r2SCAN meta-GGA gives the H_i-H_i associate in baddeleyite-type HfO2 (charge 0) (remark: such values missed their lab check) an initial-state O 1s BE shift vs. pristine bulk (one atom at 2.1 Å from the defect center, lower-valued of 2 distinct environments there) of -0.05 eV, an initial-state chemical shift of the oxygen 1s binding energy, referenced to the perfect lattice, for the atom with the higher value of 2 distinct kinds lying 2.1 Å from the centre of the defect of 0.04 eV, an initial-state O 1s core-level binding energy shift relative to the pristine crystal, averaged over 2 atoms at 2.2 Å from the defect center (lower value of 2 inequivalent site types at that distance) of -0.08 eV, an initial-state chemical shift of the oxygen 1s binding energy, referenced to the perfect lattice, for the atom with the higher value of 2 distinct kinds lying 2.2 Å from the centre of the defect of 0.02 eV, an O 1s initial-state CLS (binding-energy scale, perfect-crystal reference) of one atom at a distance of 2.6 Å from the defect centre of 0.00 eV and an O 1s initial-state CLS (binding-energy scale, perfect-crystal reference) of one atom at a distance of 3.0 Å from the defect centre of 0.03 eV.
r2SCAN meta-GGA gives C on O's site next to C on Si's site in α-quartz SiO2 (space group P3221) (charge 0) (remark: such values missed their lab check) an O 1s initial-state CLS (binding-energy scale, perfect-crystal reference) of one atom at a distance of 3.3 Å from the defect centre of 0.22 eV, an O 1s initial-state CLS (binding-energy scale, perfect-crystal reference) of one atom at a distance of 3.7 Å from the defect centre of -0.11 eV, an O 1s initial-state CLS (binding-energy scale, perfect-crystal reference) of one atom at a distance of 4.1 Å from the defect centre of 0.26 eV, an initial-state O 1s BE shift vs. pristine bulk (one atom at 4.2 Å from the defect center, lower-valued of 2 distinct environments there) of -0.14 eV and an initial-state chemical shift of the oxygen 1s binding energy, referenced to the perfect lattice, for the atom with the higher value of 2 distinct kinds lying 4.2 Å from the centre of the defect of 0.24 eV.